Formula, Symmetry, System, Method, Remark, Result
Cu₆CoNi, P-6m2, -, PBEsol, doubtful, spin polarization ratio near the Fermi energy -27.74 %
YHf₂Co₃, P4/mmm, -, MS2, -, spin polarization ratio near the Fermi energy 43.78 %
Mn4Fe2AlGa, Pmmm, -, PBEsol, -, spin polarization ratio near the Fermi energy 6.39 %; max. atomic spin moment m_s 1.904 μB
ZrMnGe, P-62m, moments aligned in the same direction, LDA, -, spin polarization ratio near the Fermi energy -18.74 %
AlCoNiCu, Pmmm, -, LDA, -, spin polarization ratio near the Fermi energy -44.40 %
MnP₂Se₂, P-3m1, -, rMS-RPBEl, doubtful, spin polarization ratio near the Fermi energy -29.83 %
Cr4MgGa, P4/nmm, -, r²SCAN, not the ground state; doubtful, spin polarization ratio near the Fermi energy -0.69 %; max. atomic spin moment m_s 2.965 μB; ν_H 0.185; polycrystalline longitudinal elastic wave velocity v_l 6.021 km/s; polycrystalline transverse sound velocity 3.742 km/s; θ_D from elastic constants 510.4 K
MnAu₆Ag₂, C2/m, -2.4% equibiaxial strain in (100), HSE06, doubtful, spin polarization ratio near the Fermi energy 4.99 %
CePtIn₂, Cmcm, -, PBEsol, -, spin polarization ratio near the Fermi energy 73.94 %; max. atomic spin moment m_s 0.550 μB
Co₅Al₄Ge, P4/mmm, -, HISS, doubtful, spin polarization ratio near the Fermi energy -15.80 %
Co₇In, Fm-3m, -, r²SCAN, -, spin polarization ratio near the Fermi energy -63.94 %; shear modulus (VRH average) 56.60 GPa; Hill Young's modulus E_H 153.1 GPa; C11 198.8 GPa; C12 160.6 GPa; C44 112.6 GPa
TiNbCo₅Ni, Pmm2, lattice parameters set to TiNbCo₅Al values, r²SCAN, doubtful, spin polarization ratio near the Fermi energy -81.77 %; max. atomic spin moment m_s 1.654 μB
Rb₂MoWCl₁₂, R-3m, +4.5% equibiaxial strain in (0001), MGGAC, -, spin polarization ratio near the Fermi energy 92.42 %; max. atomic spin moment m_s 1.240 μB
CrRu5Si4, P4/mmm, -, r²SCAN, not the ground state; doubtful, spin polarization ratio near the Fermi energy 62.03 %
Ti₂FeIr₂CuGa₂, P-4m2, "P-4m2 ordered phase, 100% dissimilar pairs", BLYP, doubtful, spin polarization ratio near the Fermi energy 4.53 %; max. atomic spin moment m_s 0.081 μB
Mo4GaTe4Se4, F-43m, -, PBEsol, doubtful: the smearing may have much effect on the result, spin polarization ratio near the Fermi energy -5.60 %; max. atomic spin moment m_s 0.141 μB